First-principles data

Q: What does DFT (PBEsol) give for Hf4CN [Cmmm]?
A: The Debye temperature from elastic constants is 378.0 K.

Task: estimate the DFT (PBE) result for a two-dimensional crystal of Ga3Se2S.
Answer: ionization potential (IP) 5.94 eV

Q: What does MACE-MPA-0 (machine-learned potential) give for the NiNbSi(101) surface [P4_2/mmc] (9.9 Å thin film)?
A: The specific surface energy is 1.52 J m⁻².

Task: estimate the DFT (r2SCAN) result for Co substituting for Al in HgAl2S4 [Fd-3m] (25% Co).
Answer: computed largest E_g near the Fermi energy 0.968 eV and computed occupied-unoccupied gap 0.968 eV